[GGA-PBEsol] HfS₂, free-standing 2D crystal, +1.5% uniaxial strain in its plane, at right angles to a shortest lattice vector: E_vac − E_CBM = 5.19 eV